Computed values

When Cu7Ge4KMn4Se16 (space group P1) is calculated with HSE06, the net magnetic moment μ is 0.00 μB per atom.